Computed values

We ran r²SCAN+rVV10 on titanium cluster (n = 2) on a monolayer MoTe2 support (most stable flat-lying geometry) (remark: its magnetic state differs between methods) and found that its minimum Ti-Ti interatomic distance in the cluster is 2.93 Å, its distance to the nearest surface Te atom is 2.67 Å, its cluster charge by Bader (QTAIM) partitioning is 1.54 e, its Σm_Hirshfeld over the cluster atoms (spin only) is 5.0 μB and its cluster/support interaction energy with the isolated cluster kept at its adsorbed geometry (positive for attraction) is 3.22 eV.